PrLiO2 [#14], (001) surface, d_slab = 5.5 Å; PBEsol; vacuum work function: 2.71 eV